First-principles data

r²SCAN+U predicts that LiFe(AsO4)(CO3) in P1 has an energy above hull of 106 meV/atom and a density of 3.10 g/cm³.

r²SCAN+rVV10 predicts that RbFeSeS in C2/m has an energy above hull of 2 meV/atom, a cohesive energy of 3.87 eV/atom and a density of 3.83 g/cm³.